DFT results

WMo2STe3Se2 (No. 8) (+3% biaxial strain in the (001) plane) was studied in rVV10, where its E_strain equals 20.43 meV per atom and its mean in-plane stress σ∥ (positive = tensile) equals 4.400 GPa.
Within PET-OMat-S (machine-learned potential), Au4Si (No. 121) (-4.5% uniaxial strain along [110], other dimensions held) is found to have an E_strain of 14.99 meV per atom and a σ (uniaxial, tension positive) of -6.257 GPa.
InGa5P3Sb3 (No. 156) (-1% biaxial strain in the (11-20) plane) was studied in DFT-PBEsol, where its E_strain equals 1.678 meV per atom and its mean in-plane stress σ∥ (positive = tensile) equals -1.024 GPa.
Within DFT-r2SCAN, Na4RaP2 (No. 166) (-3% uniaxial strain along [1-100]) is found to have an E_strain of 4.694 meV per atom and a σ (uniaxial, tension positive) of -1.938 GPa.
Ga3AlPAs3 (No. 160) (-1.2% biaxial strain in the (11-20) plane) was studied in PET-OMAD-S (machine-learned potential), where its E_strain equals 2.800 meV per atom and its mean in-plane stress σ∥ (positive = tensile) equals -1.714 GPa.
Within DFT-r2SCAN, NaCl-type BaO (+0.5% biaxial strain in the (110) plane) is found to have an E_strain of 0.331 meV per atom and a mean in-plane stress σ∥ (positive = tensile) of 0.664 GPa.
Within PET-OMAD-S+D3(BJ) (machine-learned potential), γ-InSe (+1.5% shear strain between [1-100] and [0001]) is found to have an E_strain of 0.279 meV per atom and a τ_shear of 0.226 GPa.
Within MACE-MPA-0 (machine-learned potential), LiZnPO4 (No. 82) (+0.5% uniaxial strain along [100]) is found to have an E_strain of 0.059 meV per atom and a σ (uniaxial, tension positive) of 0.307 GPa.
Within DFT-r2SCAN, Cu2Sc2STe3 (C2) (+1.5% biaxial strain in the (100) plane, other dimensions held) is found to have an E_strain of 3.860 meV per atom and a mean in-plane stress σ∥ (positive = tensile) of 1.685 GPa.
Within PBEsol+D3, CsAgMgTe2 (No. 119) (+3% uniaxial strain along [100], other dimensions held) is found to have an E_strain of 4.786 meV per atom and a σ (uniaxial, tension positive) of 1.557 GPa.
Within r2SCAN+SOC, Al8P4As3Sb (No. 156) (-1.5% uniaxial strain along [11-20]) is found to have an E_strain of 1.975 meV per atom and a σ (uniaxial, tension positive) of -1.894 GPa.
Within DFT-r2SCAN, Ra2ZrSnO6 (No. 225) (+2% biaxial strain in the (001) plane, other dimensions held) is found to have an E_strain of 13.16 meV per atom and a mean in-plane stress σ∥ (positive = tensile) of 6.677 GPa.